Calculated properties

PBEsol run on In2Se in C2/m, no. 12 finished: mean bond length between the Se site and its 5 nearest neighbours = 2.872 Å